First-principles data

At the AM05 level, neutral antisite Al on the Ti sublattice (15-fold site) in AlTi3O (Cmcm, no. 63) (pure-element reservoirs, 30-atom supercell) (remark: doubtful: it includes the strain energy of another functional's geometry) shows a formation energy of 1.14 eV.

At the SevenNet-l3i5 (machine-learned potential) level, the neutral Ge self-interstitial in PtIr3Ge4 (Pm, no. 6) (pure-element reservoirs, 32-atom supercell) shows a formation energy of 2.16 eV.

At the r²SCAN+D3(BJ) level, a neutral missing Mg atom in BiPt6Mg (P4/mmm, no. 123) (pure-element reservoirs, 32-atom supercell) shows a formation energy of 3.54 eV.

According to r²SCAN+D3(BJ), neutral antisite Sb on the In sublattice (site 2 of 3) in ordered In0.375Ga0.125Al0.5Sb (Pm, no. 6) (pure-element reservoirs, 32-atom supercell) (remark: doubtful) has a formation energy of 1.85 eV.

According to r2SCAN, a neutral Sb vacancy in Ni5Ga2Sb (I4/mmm) (32-atom cell, from the pure elements) has a formation energy of 2.61 eV.

According to optB88-vdW, a neutral missing Zn atom in Zn6CuHf2 (P-3m1, no. 164) (pure-element reservoirs, 27-atom supercell) (remark: doubtful: it includes the strain energy of another functional's geometry) has a formation energy of 1.02 eV.

According to HSE06+D3(BJ), the neutral As self-interstitial in As2OS2 (P1, no. 1) (pure-element reservoirs, 30-atom supercell) (remark: doubtful: it includes the strain energy of another functional's geometry) has a formation energy of 1.97 eV.

According to r2SCAN, a neutral missing Rh atom in Ga2PdRhLa (P4/nmm, no. 129) (pure-element reservoirs, 30-atom supercell) has a formation energy of 1.79 eV.